DFT results

orthorhombic Ir2Si in Pnma, orthorhombic, dilute S impurity
functional: r2SCAN meta-GGA
remark: it replaces Si; with a chemical potential of -1.7 eV for the replaced atom
heat of solution with respect to the pure elemental solute: 1.56 eV

orthorhombic CuO4V in Imma, orthorhombic, neutral Cu vacancy, copper-rich environment
functional: r2SCAN+rVV10
E_f: 3.80 eV

CaAl2Si2-type As2BaMg2, Ba on the Mg site, at the chemical potential limit most favorable to the defect
functional: r2SCAN+rVV10 with HSE06 band edges
midgap formation energy: 1.70 eV

monoclinic As2MgO8Zn2 in P21/c, monoclinic, O vacancy, reduced coordinates (0.28, 0.64, 0.46), position 4e
functional: DD-RSH-CAM
remark: further charges may be stable
(0/+2) level relative to the valence band maximum: 4.06 eV
(0/+2) level's depth below the conduction band minimum: 3.34 eV

monoclinic GeO6Te2(001) surface in P21/c, monoclinic, terminated by a half layer of O over a half layer of Ge, a half layer of O and O, from the bulk band edges
functional: r2SCAN meta-GGA
valence band maximum below the vacuum level: 7.92 eV

tetragonal Al2Ca3O6 in I4/mmm, tetragonal, Fe-for-Al substitution
functional: r2SCAN with HSE06 band edges
number of unpaired spins in charge state +1: 4
number of unpaired spins in charge state 0: 5
number of unpaired spins in charge state -1: 4
number of unpaired spins in charge state -2: 3

hexagonal Cu3Mg2Si(0001) surface in P63/mmc, hexagonal, terminated by a half layer of Mg over Si
functional: r2SCAN meta-GGA
work function: 4.17 eV

monoclinic Ag2Ba5(110) surface in C2/c, monoclinic, terminated by Ba over Ag
functional: r2SCAN meta-GGA
directionally averaged tensile surface stress: 0.2 N/m